Calculated properties

Compound, Symmetry, Case, Method, Minimum He-Mo distance [Å], Minimum He-Al distance [Å]
AlMo3, Pm-3n, "helium at an interstitial site, another low site, He next to 3 Mo and 1 Al, 1.68 Å from the nearest ideal Al site", r2SCAN, 1.89, 1.94